Q: What does r²SCAN+SOC give for a neutral H interstitial in Pt5Al (P-62m) (36-atom cell)?
A: The density of states within about 0.4 eV of the Fermi level is 0.787 states/eV per atom.

Task: estimate the HSE06 result for the neutral In_Ag defect in In2AgSr (Cmcm) (32-atom cell).
Answer: density of states within about 0.4 eV of the Fermi level 0.304 states/eV per atom

Q: What does HSE06 give for the Pt_Au defect in CuAu3 (Pm-3m) (1 in 24)?
A: The density of states within about 0.4 eV of the Fermi level is 0.216 states/eV per atom.

Q: What does MS0 give for the Y_Sc defect in Rh3ScB4 (P63/m) (1 in 4)?
A: The density of states within about 0.4 eV of the Fermi level is 0.173 states/eV per atom.

Q: What does HISS give for Sc5Ga2Si (Fmmm)?
A: The density of states within about 0.4 eV of the Fermi level is 0.634 states/eV per atom.

Q: What does rMS-RPBEl give for Pd4VTa3 (I4mm)?
A: The density of states within about 0.4 eV of the Fermi level is 0.717 states/eV per atom.

Task: estimate the optB88-vdW result for Pt substituting for Ni in Ru3IrNiAl5 (P4mm) (1 in 4).
Answer: density of states within about 0.4 eV of the Fermi level 0.483 states/eV per atom

Task: estimate the PBEsol result for the neutral v_Sr defect in ordered Sr0.25Ca0.75Pd (P4/mmm) (32-atom cell).
Answer: density of states within about 0.4 eV of the Fermi level 0.417 states/eV per atom

Task: estimate the PBEsol result for AlZnPtRu (F-43m).
Answer: density of states within about 0.4 eV of the Fermi level 0.337 states/eV per atom

Q: What does HISS give for Sc3AlO (Pm-3m)?
A: The density of states within about 0.4 eV of the Fermi level is 0.578 states/eV per atom.

Task: estimate the r²SCAN+SOC result for USi3 (Pm-3m).
Answer: density of states within about 0.4 eV of the Fermi level 0.783 states/eV per atom

Task: estimate the r²SCAN result for the Zn_As defect in CoSc2As (Amm2) (1 in 6).
Answer: density of states within about 0.4 eV of the Fermi level 0.615 states/eV per atom